Computed values

Compound; Symmetry; System; Theory; Remark; Result
K4Ag2AsP; Amm2; -; PW91; -; hole mass (harmonic mean over directions) 1.784 m_e
MnRh2O4; Fd-3m; -; PBE; not the ground state; energy of formation -0.95 eV/atom
Ag3In; Cmmm; V_Ag× (site 1 of 2), (110)-oriented, in-plane biaxial strain of +0.5%, supercell size 32 atoms; PBEsol; -; "mean outward shift of the defect site's first shell of neighbours -0.033 Å; largest shift of a host atom 0.072 Å"
TiPdGe(10-10) surface; P-62m; 13.2-Å-thick slab; PET-OMAD-S (machine-learned potential); -; surface energy 1.72 J/m2